First-principles data

With r2SCAN+rVV10, we obtain for MoO7RhTa (#14) an atomic volume of 11.2 Å³/atom.
With r2SCAN+rVV10, we obtain for RuSb3Sr3 (#1) an atomic volume of 31.2 Å³/atom.
Calculations on Zr3PtB3 (R-3m) with r²SCAN yield an atomic volume of 14.1 Å³/atom.
Calculations on LaNbSn2 (#12) with r²SCAN yield an atomic volume of 26.5 Å³/atom.